Simulation summary

| formula | system | theory | remark | result |
|---|---|---|---|---|
| SiO2 (amorphous, surface OH: 4.1 nm⁻²) | gain peak (mostly the O-H stretch of hydrogen-bonded OH bonded to Si; the higher in wavenumber of 2 such) in the infrared difference spectrum (after less before, reacting groups only, field normal to the surface, 20 cm-1 line width) of the step O-H* + O-Hf(C5H5)(NMe2)2* → (O)2Hf(C5H5)(NMe2)* + HNMe2 (earlier: HfCp(NMe2)3 binds at O-H and loses NMe2 as HNMe2), 1.5 nm² supercell | r²SCAN+rVV10 | such values missed their lab check in r2SCAN+rVV10; one small patch, and a learned potential made the glass; the product may have lower forms | harmonic vibrational wavenumber ν̃ 3347 1/cm |
| Si2H6* → SiH3SiH2* + H* on the Si-terminated tetragonal MoSi2(112) surface with 2.4 (CH3)3CN/nm² preadsorbed | 1.65 nm² surface supercell | harmonic transition-state theory on optB88-vdW//rev-vdW-DF2 | the same calculation in rev-vdW-DF2 missed its lab check on clean surfaces' barriers | log10 of the rate constant of the forward reaction in s⁻¹ at 200 °C 3.1; log10 of the rate constant of the forward reaction in s⁻¹ at 300 °C 4.5; log10 of the rate constant of the forward reaction in s⁻¹ at 400 °C 5.5; log10 of the backward rate constant in site⁻¹ s⁻¹ at 300 °C and unit coverages -0.5; log10(reaction probability per collision from the gas) at 300 °C, site blocking by the layer ignored -6.8 |
| monoclinic (P21/c) HfO2 with Y on 12.5% of the cation sites and compensating vacancies on 3.12% of the O sites | clamped to the polar phase's (001) plane at +2% biaxial strain, in its own lowest orientation, one quasi-random Hf28Y4O62 cell | DFT (PBEsol) | not checked against measurements | one third of the trace of the static dielectric tensor at fixed strain 18.0; static permittivity normal to the film at fixed strain, with its long axis in the film's plane and its twofold axis in the film's plane 20.1; average high-frequency dielectric constant ε∞ 4.80; smallest principal component of the clamped static dielectric tensor 15.7; intermediate principal component of the static permittivity tensor (clamped) 18.1; largest principal static dielectric constant at fixed strain 20.1 |
| amorphous In-Ga-Zn oxide (In:Ga:Zn = 5:1:6) | Zn atom (bonded to 3 O and 1 H; to 4 O without the defect; 1.74 Å from the defect) at an O vacancy holding two H (charge +2; as one H on metal and a hydroxyl; the missing O was bonded to 4 Zn; nearest metals Zn at 1.9 Å, Zn at 1.9 Å, Zn at 2.0 Å, Zn at 2.0 Å and Ga at 3.6 Å) | LAK on r²SCAN geometries | such values missed their lab check; a learned potential made the glass | ⁶⁷Zn quadrupole coupling constant (C_Q) -20.9 MHz |
| (110)-oriented silicon with hydrogen surface termination outside the reaction site | band of the Si-H stretch of SiH bonded to three Si (2 modes per cell) beside the reacting site before the step Ga(CH3)3(g) → Ga(CH3)2* + CH3* (at two bonded surface atoms (bare Si and bare Si)), 1.3 nm² supercell | rev-vdW-DF2 | - | avg. bond length (stretching bonds) 1.506 Å |
| TaF5* on Al-terminated Al3Ta(110) precovered by C2H5* at 5.0 nm⁻² | 1.4 nm² surface supercell | rev-vdW-DF2 | the layer rearranges into a higher form than its reference, and a lower one may exist | net Bader charge of the adsorbate -1.92 e; ΔΦ (after minus before adsorption) 0.28 eV; largest harmonic frequency of the adsorbed species 593 1/cm |
| monoclinic hafnium oxide | complex of an indium dopant on a hafnium site and a lithium interstitial, most stable configuration of each charge state | HSEsol | not checked against measurements | relaxation volume (charge state +1, electron reservoir at the VBM) 6.2 Å³; ΔV_rel (q = +1, EF = EC) 8.0 Å³ |
| In2O3(111) (bixbyite, hydroxylated, bridging OH: 3.4 nm⁻²) | surface In atom (bonded to 5 O; 1.5 Å below the adsorbate-free surface's top heavy atom) beside the adsorbed product of the step O-H* + AlCl3 → O-AlCl2* + HCl, surface coverage 0.56 nm⁻² | r²SCAN ΔSCF on r²SCAN+rVV10 geometries | its lab check passed, but had no case like this; its calibration, in a metal, may not carry over; the product may have lower forms | EB(In 3d5/2) (adsorbate-free surface E_vac = 0, calibrated to one experimental line) 448.76 eV |